Calculated properties

Ba1 Bi1 Cd2 Sb1 in P3m1 by SevenNet-l3i5 (machine-learned potential) → Voigt–Reuss–Hill shear modulus 7.16 GPa, modulus of elasticity (Hill average) 19.79 GPa, elastic constant C11 39.58 GPa, elastic constant C12 20.87 GPa, elastic constant C13 23.11 GPa, elastic constant C33 41.02 GPa